When AuMgSrSi2 [I-4m2] is calculated with r²SCAN, the E_form is -0.52 eV per atom.

When Ti3ZrC2S2 [P3m1] is calculated with r2SCAN-L, the E_form is -1.41 eV per atom.

When Ga2Al2N2PAs [Fmm2] is calculated with GGA-PBEsol, the E_form is -0.43 eV per atom.

We ran SCAN+rVV10 on Mg2CaNAs [P4/mmm] and found that its E_form is -1.03 eV per atom.

When Al2MgSe4 spinel is calculated with HSE06, the E_form is -1.10 eV per atom.

We ran r²SCAN on Al3GaIn2P6 [P3m1] and found that its E_form is -0.55 eV per atom.

We ran r2SCAN+rVV10 on In5CoLu [P4/mmm] and found that its E_form is -0.27 eV per atom.

We ran PET-OMat-S (machine-learned potential) on BaRbSb [P63/mmc] and found that its E_form is -0.57 eV per atom.

When InCuFeTi [F-43m] is calculated with LDA (remark: not the ground state), the E_form is -0.09 eV per atom.

We ran LAK on SnMg3O [Pm-3m] and found that its E_form is -1.04 eV per atom.

We ran r2SCAN+rVV10 on Sn2Pb3Se5 [Immm] (remark: doubtful: it includes the strain energy of another functional's geometry) and found that its E_form is -0.57 eV per atom.

We ran HSE06 on YSc2Ga2N5 [I4/mmm] and found that its E_form is -1.08 eV per atom.

When Zr2HfS6 [C2/m] is calculated with SCAN+rVV10, the E_form is -1.79 eV per atom.

When Al2Ga3N4Sb [R3m] is calculated with GGA-PBEsol, the E_form is -0.71 eV per atom.

We ran PET-OMAD-S (machine-learned potential) on MgSr3Ge2 [Pn-3m] and found that its E_form is -0.39 eV per atom.

When NbWS2Se2 [R3m] is calculated with r2SCAN+rVV10, the E_form is -0.95 eV per atom.

When Pb4CGe3 [P3m1] is calculated with PET-OMAD-S (machine-learned potential), the E_form is 0.60 eV per atom.

We ran GGA-PBEsol on Mn3Ti5Ge4 [C2/m] and found that its E_form is -0.57 eV per atom.

When SrMgIn3 [I-4m2] is calculated with AM05+SOC (remark: doubtful: it includes the strain energy of another functional's geometry), the E_form is -0.32 eV per atom.

We ran HSE06 on Ag2Au2ZrScMg2 [P-4m2] (remark: doubtful: it includes the strain energy of another functional's geometry) and found that its E_form is -0.46 eV per atom.

When Sr4AsSbBr2 [P2/m] is calculated with r²SCAN, the E_form is -1.82 eV per atom.

When ThAg2Br6 [P-31m] is calculated with rVV10, the E_form is -1.38 eV per atom.

When Zn2AgCu2Ca [P-3m1] is calculated with SevenNet-l3i5 (machine-learned potential), the E_form is -0.14 eV per atom.

We ran r²SCAN on Al4V2Sc [I4/mmm] and found that its E_form is -0.42 eV per atom.